DFT results

CSe2 [P42/mnm], at 1.5 GPa by optB88-vdW → effective mass of electrons 0.74 m_e